Simulation summary

r²SCAN+D4 run on Mg2HgZn2Te5 [R3m, No. 160] finished: hole effective mass (harmonic mean over directions) = 0.272 m₀
DFT (PBEsol) run on Rb3KTe2 [P-4m2] finished: hole effective mass (harmonic mean over directions) = 2.196 m₀, G_H = 5.86 GPa, E_Hill = 15.30 GPa, c11 = 20.75 GPa, c12 = 9.70 GPa
r²SCAN+SOC run on PbZn3TeS3 [Pm, No. 6] finished: hole effective mass (harmonic mean over directions) = 0.696 m₀
WC run on Mg2ZnCdSe4 [Cm, No. 8] finished: hole effective mass (harmonic mean over directions) = 0.376 m₀, mixing energy relative to MgCdSe2 and MgZnSe2 in the Cm structure = 4.804 meV atom⁻¹